barium hafnium oxide (Ba3Hf2O7) (space group I4/mmm, tetragonal), interstitial hydrogen atom | HSE06 | transition level above valence band (+1/-1) 3.35 eV | transition level below conduction band (+1/-1) 1.84 eV
MgBeSe2 (space group I-42d), Se vacancy | HSE06 (remark: further charges may be stable) | transition level above valence band (+2/+1) 1.89 eV | transition level below conduction band (+2/+1) 1.76 eV | transition level above valence band (+1/0) 2.00 eV | transition level below conduction band (+1/0) 1.65 eV | transition level above valence band (0/-2) 3.65 eV | transition level below conduction band (0/-2) 0.00 eV